Simulation summary

| Formula | Symmetry | System | Method | Remark | Result |
|---|---|---|---|---|---|
| 2H delafossite CuYO2 | - | Re atom occupying an Y lattice site (Re_Y), sublattice concentration 1/8 | DFT-PBEsol | - | unit-cell parameter a 3.489 Å; unit-cell parameter c 11.14 Å; average distance from the dopant site to its 6 nearest neighbors 2.105 Å; volume change per atom -2.445 % |
| GaIn7Se8 | No. 160 | - | HSE06+D3 | - | theoretical lowest direct bandgap 1.266 eV |
| Al4Ni2Co | No. 166 | - | MACE-MPA-0 (machine-learned potential) | - | modulus of rigidity (Hill average) 88.74 GPa; Hill-averaged Young's modulus 221.8 GPa; C11 271.7 GPa; C12 94.79 GPa; C13 78.25 GPa; C33 284.4 GPa |
| Ga3Al4BN8 | Cm | neutral B interstitial, 48-atom cell | DFT-HSE06 | - | maximum displacement of a host atom from its unrelaxed position 0.764 Å |
| Cu2Ni3Co | No. 31 | - | DFT-HSE06 | - | theoretical electronic band gap 0.00 eV |
| Ba2Ir3RhGa10 | Cm | - | MACE-MPA-0 (machine-learned potential) | - | maximum zone-centre phonon frequency ω_max of the modelled cell 308.2 cm⁻¹ |
| MgCa2PAs | No. 36 | (0 1 0) surface plane, film thickness 7.9 Å | r²SCAN+rVV10 | - | EA 2.05 eV |
| Al3PAs2 | No. 186 | Ge atom occupying an As lattice site (Ge_As) (site 1 of 2), sublattice concentration 1/16 | r²SCAN0 | doubtful | net spin magnetization integrated over the cell 0.000 μ_B; maximum spin magnetic moment on a single atom 0.000 μ_B |